Calculated properties

Task: estimate the PBEsol result for Au at a substitutional site in Mo (molybdenum) (remark: this method missed its lab check).
Answer: defect relaxation volume 1.5 Å3, rate of change of formation energy with (110) in-plane biaxial tensile strain -28 meV/% and dE_f/dε (uniaxial stress ∥ [100], tensile ε > 0) -13 meV/%

Task: estimate the r2SCAN result for a Ca atom occupying a Si lattice site in 4H-silicon carbide (lowest formation energy configuration for each q) (remark: the spin is unsure; not checked against measurements).
Answer: Ω_rel at q = 0 13.4 Å3, dE_f/dε for biaxial strain in the (001) plane, tension positive, q = 0 -384 meV/% and strain derivative of the defect formation energy under uniaxial tension along [100], charge state 0 -154 meV/%

Q: What does RPBE give for a Cd atom occupying a Ta lattice site in rock-salt tantalum carbide (Fm-3m) (remark: not checked against measurements)?
A: The defect relaxation volume is 4.8 Å3, the rate of change of formation energy with (001) in-plane biaxial tensile strain is -152 meV/% and the dE_f/dε (uniaxial stress ∥ [100], tensile ε > 0) is -65 meV/%.

Q: What does r2SCAN give for a Co atom occupying a Ni lattice site in orthorhombic Ni2Si (dinickel silicide) (Pnma) (4c Ni position, closest atom Si at 2.32 Å)?
A: The Ω_rel (supercell size: 192 sites) is -0.6 Å3, the d_min(defect–Si) is 2.29 Å and the Bader charge of the Co defect atom is -0.21 e.